Task: estimate the DFT-LDA result for rhombohedral KOsF6 (R-3, no. 148).
Answer: E_f -2.27 eV atom⁻¹